Simulation summary

| crystal | system | functional | remark | mean length of its Al-O bonds to the surface before the kick [Å] | mean Al-Cl bond length within the group before the kick [Å] | net Bader charge on the group before the kick [e] | initial Bader charge of the Al recoil atom [e] | pre-recoil average Bader net charge of the oxygen atoms bonded to it [e] |
|---|---|---|---|---|---|---|---|---|
| a-Al2O3 with OH (reconstructed), OH → Cl at 5.4 nm⁻² | recoil ejection of AlCl2 from the surface, kick along the outward normal to the group AlCl2 as a whole, which has 2 Al-O bonds to the surface and whose Al lies 1.77 Å below the highest atom, 1.11 nm² cell at 0 K | DFT-r2SCAN | a learned potential made the glass | 1.80 | 2.12 | 0.83 | 2.43 | -1.66 |